Calculated properties

| Crystal | Symmetry | System | Method | Remark | Result |
|---|---|---|---|---|---|
| vanadium on W's site beside a vacancy of S in free-standing monolayer 2H-WS$_2$ | - | - | HSE06 | such sites, shapes and spins missed their lab check | net spin moment (charge -1) 0.0 μB; distance from the V atom to its nearest neighbour, S (charge -1) 2.30 Å; Bader charge of the V atom (charge -1) 1.37 e; net spin moment (charge -2) 1 μB; distance from the V atom to its nearest neighbour, S (charge -2) 2.33 Å; Bader charge of the V atom (charge -2) 1.37 e |
| gaseous CHF2CF2CHF2 | - | name: 1,1,2,2,3,3-hexafluoropropane | ωB97M-V//ωB97X-D3(BJ) | - | change in the cation's energy on relaxing from the neutral's geometry -1.02 eV |
| a 6-atom W cluster on monolayer MoTe2 | - | - | r2SCAN+rVV10 | this method missed its lab check; reactions weren't searched for, so a lower one may exist | energy of a form that breaks surface bonds, relative to the lowest intact form -4.15 eV |
| gaseous AgBr | - | name: silver monobromide | ωB97X-D3(BJ) | - | Hirshfeld charge on the Ag atom 0.40 e; Hirshfeld charge on the Br atom -0.40 e |
| gaseous BHI | - | name: hydridoiodoboron | B2GP-PLYP-D3(BJ)//ωB97X-D3(BJ) | - | adiabatic ionization energy 7.23 eV |
| Te diffusion along the Σ5 (210)[001] symmetric tilt grain boundary in fcc Ag | - | - | PBEsol | the same calculation in r2SCAN missed its lab check | energy of the substitutional Te above the most stable state of Te there 0.00 eV; energy of the pair of substitutional Te and a vacancy on Ag sites above the most stable state of Te there 0.20 eV; energy of the Te interstitial or interstitialcy above the most stable state of Te there 0.18 eV |
| hydroxylated rutile SnO$_2$(110) at terminal and bridging OH coverages of 4.7 and 4.7 per nm² | - | reaction O-H* + InCl3 → O-InCl2* + HCl (first ligand exchange), cell cross-section 1.29 nm² parallel to the surface | r2SCAN+rVV10 | other bonds change too; sensitive to the slab's thickness | Bader charge of the reacting H atom at the transition state 0.48 e; Bader charge of the reacting In atom at the transition state 1.80 e; Bader charge of the reacting Cl atom at the transition state -0.49 e |
| an extra H atom in amorphous Ta36Si14N50 | - | mean over cells, without zero-point energy | RPBE on rescaled r2SCAN geometries | not checked against measurements; a cell of the glass isn't fully settled; a learned potential made the glass | solution energy at the most stable site (per atom, from H2 gas) -0.28 eV |
| AlH(ads) → Al(ads) + H(ads) on RuAl(100) (Al termination) | - | - | rev-vdW-DF2 | - | Al-H distance in the transition state (breaking bond) 3.46 Å; magnitude of the transition state's imaginary frequency (rigid slab) 52 cm-1; net Bader charge on the adsorbate in the transition state -0.83 e; zero-point correction to the forward barrier -0.02 eV |
| gaseous 1-methylcyclopentadiene (MeCpH) | - | C atom (bonded to 2 H and 2 C), isolated molecule | PBEsol ΔSCF on r2SCAN+rVV10 geometries | - | core-level C 1s binding energy (from the vacuum level, calibrated to one measured line) 290.79 eV; core-level C 1s binding-energy shift (relative to C bonded to 4 H in gaseous CH4) -0.05 eV |
| electron-induced heterolysis HfCl$_3$(OSiH$_3$) → HfCl$_3$⁺ + SiH$_3$O⁻ in the gas phase | - | - | B2GP-PLYP-D3(BJ)//ωB97X-D3(BJ) | not checked against measurements | thermochemical threshold energy at 0 K 10.80 eV |
| ZrSiO4 | I41/amd | vacancy of O, charge -1, spin 1/2, about Cs symmetry, nucleus: Zr with 7 O at 2.11 to 2.29 Å, 3.56 Å from the atom with the most spin | DD-PBE0 on HSE06 geometries | hardly checked against measurements for such a metal; the orbital term is left out, and may be large; the isotropic part lacks core polarization | axial ⁹¹Zr hyperfine coupling b (A∥ = a + 2b) 0.58 MHz |
| gas-phase dissociative ionization e⁻ + W(CO)4(NCMe) → W(CO)4⁺ + MeCN + 2 e⁻ | - | NCMe: acetonitrile | ωB97M-V//ωB97X-D3(BJ) | not checked against measurements; far from the other functionals | thermochemical threshold energy at 0 K 9.38 eV |
| an O vacancy in amorphous InGaZnO4 (cooled at 3 K/ps) | - | mean over samples | HSE06 (relaxed in HSE06) + transition-state theory with r2SCAN prefactors | a learned potential made the glass; not checked against measurements | activation energy of the defect's diffusivity (charge +2, 100 to 400 °C) 1.58 eV |
| amorphous oxide with a metal composition of In:Ga:Zn = 2:2:1 | - | Ga atom (neighbours O at 1.88, 1.90, 1.97 and 2.12 Å; H at 1.66 Å; nearest metal Zn at 2.74 Å; 1.66 Å from the defect) at interstitial H (charge -1; as H on metal; nearest metals Ga at 1.7 Å, Zn at 1.8 Å, Zn at 2.7 Å, Ga at 3.0 Å and Ga at 3.1 Å) | LAK ΔSCF on r2SCAN geometries | not checked against measurements; a learned potential made the glass; usually not the lowest form at this charge; without the cell's charged background, about 0.2 eV higher per unit of positive charge | core-level Ga 2p binding-energy shift (relative to its element's mean in the defect-free film) -0.15 eV |
| silicon replacing aluminum paired with carbon replacing nitrogen at the 180-degree domain wall on (21$\bar{3}$0) in wurtzite AlN | - | stepped IDB* (a kink each 2½ cells), propagating through movement of those kinks, net defect charge 0, defect coordinates (0.333, 0.667, 0) and (0.333, 0.667, -0.5) referred to the cell of the nonpolar parent phase, one defect in each 82 Å² of wall | r2SCAN+rVV10 | not checked against measurements | binding energy to the wall (positive if they attract) 0.107 eV; size of its energy difference between the two domains 0.760 eV |
| amorphous oxide with a metal composition of In:Ga:Zn = 1:1:4 | - | O atom (bonded to 3 In and 1 Zn; 3.60 Å from the defect) at interstitial H (charge -1; as a hydroxyl; nearest metals Zn at 2.2 Å, Zn at 2.7 Å, In at 2.7 Å, Zn at 2.7 Å and Zn at 2.8 Å) | r2SCAN | such values missed their lab check; a learned potential made the glass; it may ionize in a larger cell; metals trap two of the electrons, and in HSE06 such forms are almost never as stable as charge +1 | quadrupole coupling C_Q of ¹⁷O -1.89 MHz; field-gradient asymmetry η 0.17 |
| an isolated pair of neutral He and Ru atoms | - | lowest electronic state found, head-on collision, by centre-of-mass energy | scalar-relativistic ωB97M-V | not checked against measurements | distance of closest approach (at 1000 eV) 0.2678 Å; distance of closest approach (at 3000 eV) 0.1505 Å |
| cleavage of the Hf–O bond of Hf(OH)$_3$–OSi(OH)$_3$, a molecular model of hafnium silicate, by HF together with H$_3$O⁺ in water | - | pathway with the new ligand coordinating to the metal first, 3 additional explicit waters, preformed etchant complex at 1 mol/L | ωB97M-V/SMD//B3LYP-D4 | this method missed its lab check; the metal has fewer neighbors than in many solids, so may react far more easily than its film; the metal may hold too few waters; ωB97M-V's barriers on metals are below measured ones; forms with a further bridge, which can be much lower, were left out | gas-phase electronic part of the Gibbs energy barrier at 25 °C 99.7 kJ/mol; continuum solvation part of the Gibbs energy barrier at 25 °C -51.6 kJ/mol; zero-point part of the Gibbs energy barrier at 25 °C 4.9 kJ/mol; thermal enthalpy part of the Gibbs energy barrier at 25 °C -6.2 kJ/mol; entropic (-TΔS) part of the Gibbs energy barrier at 25 °C 15.9 kJ/mol |
| the reaction C2H4* → 2 CH2* on Si-terminated ZrSi2(021) (axes c < a < b) | - | - | rev-vdW-DF2 | - | C-C distance in the transition state (breaking bond) 2.06 Å; magnitude of the transition state's imaginary frequency (rigid slab) 373 cm-1; net Bader charge on the adsorbate in the transition state -1.57 e; zero-point correction to the forward barrier -0.07 eV |
| SiHF$_3$* → SiHF$_2$* + F* on Rh(211) | - | - | harmonic transition-state theory on r2SCAN+rVV10//rev-vdW-DF2 | the same calculation in rev-vdW-DF2 missed its lab check on barriers; it probably has a faster way to split; DFT didn't follow the whole path; the slab's lower magnetic state isn't used | log10 of the forward rate constant in s⁻¹ (200 °C) 6.2; log10 of the forward rate constant in s⁻¹ (300 °C) 7.1; log10 of the forward rate constant in s⁻¹ (400 °C) 7.8; log10 of the backward rate constant in s⁻¹ (300 °C, per site at unit coverages) 7.3; log10 of the reaction probability per collision from the gas (300 °C) -5.0 |
| C_Si–H complex near the interface between SiO$_2$ and the polar faces of 4H-SiC | - | depth 0.8 Å in the 4H-SiC, SiO$_2$ on Si-face (0001), interface 1 | HSE06 | one site in one model; the passivant doesn't stay bonded at the defect; not checked against measurements | passivation reaction energy (negative if exothermic) exchanging atoms with H2 molecules (Fermi level at mid-gap of 4H-SiC) -0.21 eV |
| SiH$_3$F/IrSi(011), Si-terminated, axes b < a < c | - | - | optB88-vdW//rev-vdW-DF2 | the same calculation in rev-vdW-DF2 missed its lab check on binding energies; some starts fell apart, so it may be short-lived | harmonic free energy of adsorption at 10 Pa (200 °C) 0.75 eV; harmonic free energy of adsorption at 10 Pa (300 °C) 0.96 eV; harmonic free energy of adsorption at 10 Pa (400 °C) 1.17 eV |
| amorphous In-Ga oxide (In:Ga = 2:1) | - | O atom (bonded to 2 In and 2 Ga; 3.53 Å from the defect) at interstitial H (charge +1; as a hydroxyl; nearest metals Ga at 2.5 Å, Ga at 2.6 Å, Ga at 2.6 Å, In at 2.8 Å and In at 2.9 Å) | LAK on r2SCAN geometries | such values missed their lab check; a learned potential made the glass | quadrupole coupling C_Q of ¹⁷O 2.33 MHz |